TaPt3 (Pm-3m), (110) biaxial strain, ε = +1% by EAM (force field) -> E_strain 1.806 meV per atom, mean in-plane normal stress in the tension-positive convention 1.804 GPa
C8H14O4 (P1), +1% biaxial strain in the (010) plane by rVV10 -> E_strain 0.068 meV per atom, mean in-plane normal stress in the tension-positive convention 0.178 GPa
TiO2(B) (C2/m), +4.5% shear strain between [001] and [010] by DFT-r2SCAN -> E_strain 4.767 meV per atom, σ_shear 2.848 GPa
Ir7RhNi2 (P3m1), +1.5% axial strain in the [0001] direction by DFT-PBEsol -> E_strain 3.732 meV per atom, applied uniaxial stress (σ > 0 for tension) 5.925 GPa
ZrTaNi2Ge4 (P4mm), +3.6% shear strain between [001] and [100] by PET-OMat-S (machine-learned potential) -> E_strain 5.641 meV per atom, σ_shear 3.237 GPa
Mg2HfBiO6 (R3), (0001) biaxial strain, ε = -1.2% by PET-MAD-S 1.6 (machine-learned potential) -> E_strain 3.513 meV per atom, mean in-plane normal stress in the tension-positive convention -3.853 GPa
C6Br4O6Ru2 (C2/m), under +2.4% shear between [100] and [010] by rVV10 -> E_strain 0.194 meV per atom, σ_shear 0.135 GPa
Fe3Al2Si (P-3m1), (0001) biaxial strain, ε = +1% by DFT-PBEsol (remark: doubtful) -> E_strain 3.204 meV per atom